Calculated properties

1. alpha-aluminium oxide, substitutional yttrium on the aluminum site, charge +1, spin 1/2, about C1 symmetry, nucleus: Al with 5 O at 1.79 to 2.00 Å, 2.34 Å from the atom with the most spin: HSE06 (remark: the isotropic part lacks core polarization) ²⁷Al isotropic hyperfine coupling constant -16.4 MHz, ²⁷Al anisotropic hyperfine constant b (A∥ = a + 2b) 0.34 MHz
2. aluminum nitride, substitutional arsenic on the aluminum site, charge -3, spin 1/2, about C1 symmetry, nucleus: Al with 4 N at 1.87 to 1.95 Å and 1 As at 2.52 Å, 2.52 Å from the atom with the most spin: DD-PBE0 on HSE06 geometries (remark: this charge is never the stable one; the isotropic part lacks core polarization) ²⁷Al isotropic hyperfine coupling constant 26.8 MHz, ²⁷Al anisotropic hyperfine constant b (A∥ = a + 2b) 8.79 MHz